zinc aluminum oxide (Zn3Al4O9) [R3m]
functional: DD-r2SCANH with spin-orbit coupling
Eg^dir − Eg (DD-r2SCANH): 0.00 eV

ordered BeGe0.5Si0.5N2 [I-4]
functional: DD-r2SCANH with spin-orbit coupling
Eg^dir − Eg (DD-r2SCANH): 0.13 eV

magnesium zinc beryllium telluride (Mg2ZnBeTe4) [Pc]
functional: DD-r2SCANH with spin-orbit coupling
Eg^dir − Eg (DD-r2SCANH): 0.10 eV